DFT results

Q: What does rev-vdW-DF2//r2SCAN+rVV10 give for the reaction MoO2Br* + H2 → MoHOBr(OH)* on amorphous HfO2 with 6.7 OH per nm², carrying the product of O-H* + MoO2Br2 → O-MoO2Br* + HBr (1.19 nm² cell) (remark: not checked against measurements; one patch of a glass that a learned potential made)?
A: The activation barrier from the adsorbed state is 1.46 eV, the transition-state energy relative to the separated reactants is 1.35 eV and the adsorbed-product state energy with respect to the isolated reactants is 0.55 eV.